DFT results

At the r²SCAN level, MnPd6In (I4mm) shows an E_f of -0.4 eV per atom. At the r2SCAN shifted to the HSE06 gap level, monoclinic CsBiGeO4 (#11) shows a n∞ of 1.83, an electronic part of the relative permittivity (εel) of 3.36, a real part of the complex refractive index at 589 nm of 1.87, a birefringence in the long-wavelength limit of 0.052, an optical anisotropy Δn (589 nm) of 0.060 and an Abbe's number of 29. According to r²SCAN, orthorhombic RbPdNp2S4 (#63) has a mean atoms-in-molecules (AIM) basin volume for Rb of 25.8 Å³, a mean atoms-in-molecules (AIM) basin volume for Pd of 19.6 Å³, a mean atoms-in-molecules (AIM) basin volume for Np of 20.6 Å³ and a mean atoms-in-molecules (AIM) basin volume for S of 27.7 Å³. According to r2SCAN+rVV10, trigonal CsCdRhBr6 (#149) has a rhodium electric field gradient (Vzz) of 0.96 ×10²¹ V/m², a quadrupole asymmetry parameter for rhodium of 0.00, a bromine electric field gradient (Vzz) of 34.9 ×10²¹ V/m², a quadrupole asymmetry parameter for bromine of 0.73, a modulus of the bromine nuclear quadrupole coupling e²Qq/h of 261 MHz and a highest nuclear quadrupole resonance frequency of bromine of 141 MHz. According to r²SCAN, YFe5Ga7 (Imm2) has a site-resolved magnetic moment (Y) of -0.10 μ_B. According to r2SCAN+rVV10, monoclinic Sn3S2I2 (#12) has a me* along b of 0.21 m0, an electron effective mass at 22° from the c axis of 0.27 m0 and an electron m* at 17° relative to [101] of 0.39 m0. At the r²SCAN level, monoclinic Ca6P2NCl3 (#12) shows a VB1–VB2 splitting of 0.03 eV. At the r2SCAN+rVV10 level, tetragonal Na3Li2Br3Cl2 (#139) shows a VB1–VB2 splitting of 0.00 eV.